Calculated properties

formula & space group & functional & modulus of rigidity (Hill average) [GPa] & VRH-averaged elastic modulus E [GPa] & largest normal-mode wavenumber at the simulation cell's Brillouin-zone center [cm^-1] & mixing enthalpy with respect to I-4 BeCdGeO$_4$ and I-4 BeCdGeS$_4$ [meV atom⁻¹] & polycrystalline Poisson's ratio ν (Hill average) & longitudinal sound velocity v$_l$ (polycrystalline) [km s⁻¹] \\
\hline
BeCdGeS2O2 & C2 & MACE-MPA-0+D3(BJ) (machine-learned potential) & 33.93 & 88.54 & 749.4 & 36.42 & 0.305 & 5.226 \\